SrGeS2 (space group Pm, No. 6) was studied in r2SCAN (remark: signs depend on the cell's orientation), where its piezoelectric constant d11 equals 7.2 pC/N, its piezoelectric constant d12 equals -8.0 pC/N, its piezoelectric constant d13 equals 0.1 pC/N, its piezoelectric constant d15 equals -6.2 pC/N, its piezoelectric constant d24 equals -9.4 pC/N and its piezoelectric constant d26 equals -6.1 pC/N.
Within r2SCAN, half-Heusler HfRhBi is found to have a maximum squared thickness-shear coupling factor of 1.2 %, a highest e_31,f under substrate clamping of 0.46 C/m² and a maximum piezoelectric energy-harvesting figure of merit (FOM) of 0.97 GPa.